- Sn₃SeS₂ (C2/c, #15): hybrid DFT (HSE06) theoretical band gap 0.00 eV
- C₂₆H₆F₄N₄S₄ (P-1, #2): r2SCAN+rVV10 theoretical band gap 0.42 eV